Calculated properties

Task: estimate the r²SCAN result for Ca4H5Si3B5O20 (P1).
Answer: density of states effective mass for electrons 0.54 m_e, effective density of states in the conduction band at 300 K 1e+19 per cm³, energy separation between the two lowest conduction bands 0.75 eV, hole effective mass m_h* 9.8 m_e, m_h* (DOS) 8.7 m_e and effective density of states at the valence band edge at 300 K 6.5e+20 per cm³

Q: What does r2SCAN+U give for Ca3Ti2Si4O14 (C2/c, monoclinic)?
A: The density of states effective mass for electrons is 4.6 m_e, the effective density of states in the conduction band at 300 K is 2.5e+20 per cm³, the separation between the lowest conduction band and the next one of the same spin is 0.12 eV, the separation between the spin-up and spin-down conduction band minima is 0.59 eV, the hole effective mass m_h* is 6.5 m_e and the m_h* (DOS) is 6.1 m_e.